Simulation summary

W2S3Se, sheet, +1% uniaxial strain in its plane, at right angles to a shortest lattice vector; LDA (remark: doubtful); ionization potential 5.6 eV
HfTiSe4, sheet, +1.5% biaxial strain in its plane; PBE; ionization potential 5.4 eV